Task: estimate the SOGGA11 result for Ga2BaO4 in P6322, No. 182.
Answer: effective mass of electrons 0.44 m0

Q: What does r2SCAN+rVV10 give for HgMnRb2Cl6 in R-3, No. 148 (remark: not the ground state)?
A: The effective mass of electrons is 0.34 m0.